formula  space group  expt.  method  shear elastic modulus [GPa]  Young's modulus (Y) [GPa]
Y4BS3  Pm-3m  -  DFT (PBEsol)  67  165
Cu1 Ni3 O7  P-1  -  r2SCAN meta-GGA  58  152
Be1 Se4 Zn3  I-42m  -  r2SCAN meta-GGA  35  90
Ru4 Sc3 Sn1  Im-3m  -  DFT (PBEsol)  76  199
Ba1 Bi4 O15 Sn4  Cmc2<sub>1</sub>  -  r2SCAN meta-GGA  56  139
CrRh3O6  R3  -  r2SCAN meta-GGA  111  289
Ge8 Ir8 Nb3 Ta3 V2  P-4  -  r2SCAN meta-GGA  82  218
CsIn3Te4  C2/c  -  r2SCAN+rVV10  7  19
Ni2 Os4 Sc3  C2/m  -  r2SCAN meta-GGA  79  211
Ga1 Ge3 Si4  Pmm2  -  r2SCAN meta-GGA  44  112
Na1 Nb2 Rb1 Se4  P2<sub>1</sub>/m  -  r2SCAN+rVV10  35  88
MnP-type NiSi  Pnma  NiSi (Pnma): Young's modulus 132 GPa (average in polycrystalline thin film)  DFT (PBEsol)  89  229
LuHfPt2Sn2  I-42d  -  r2SCAN meta-GGA  51  135
Mo1 S3 Se3 Sn1 Ta2  P6<sub>3</sub>  -  r2SCAN meta-GGA  38  90
B3 Lu3 N1  P-3m1  -  r2SCAN meta-GGA  108  261
B1 Hf2 O8 P1  I-4m2  -  r2SCAN meta-GGA  120  307
Be3 Ca1 O7 Te1  P6<sub>3</sub>mc  -  r2SCAN meta-GGA  99  244
InPS4  I-4  -  r2SCAN+rVV10  14  37
Mg1 P2 Si5  P-4m2  -  r2SCAN+rVV10  49  123
Ga2 Hf1 Ir2 Ru1  P-3m1  -  r2SCAN+rVV10  94  250
RbPbF3  R3c  -  r2SCAN+rVV10  5  15
black As  -  As (R-3m): Young's modulus 75.8 GPa  r2SCAN+D4  17  44
In1 Mo1 Sc2 Ti2  P4/mmm  -  DFT (PBEsol)  33  90
Ca4 Hf1 N4  P-1  -  r2SCAN meta-GGA  45  115
As3 Ir1 Si3  Cm  -  r2SCAN meta-GGA  84  204
W5B4C3  R3m  -  r2SCAN meta-GGA  267  645
Cd1 Cu2 O4  I4<sub>1</sub>/a  -  r2SCAN+U  56  148
B4 F4 H16 P4  Cm  -  r2SCAN+rVV10  5  14
ScNi2B2C  P4/mmm  -  r2SCAN meta-GGA  75  202
Cu4 S3 Tl1  P4/mmm  -  r2SCAN meta-GGA  18  49
Al8 Ge1 Ni1  P4/mmm  -  r2SCAN meta-GGA  35  95
Co3 Si2 Zn1  P4/mmm  -  r2SCAN meta-GGA  101  260